First-principles data

Crystal & Symmetry & Functional & Result \\
\hline
C14H11Br2Cu2N5 & P-1 & r²SCAN+rVV10 shifted to the HSE06 gap & refractive index at 589 nm (at 27° from a) 1.75; refractive index at 589 nm (at 53° from b) 2.10; refractive index at 589 nm (at 37° from b) 2.33 \\
Ta3PoI7 & P3m1 & DFT-HSE06 & theoretical least direct gap 1.07 eV; theoretical band gap with spin-orbit coupling 0.90 eV; theoretical least direct gap with spin-orbit coupling 0.91 eV \\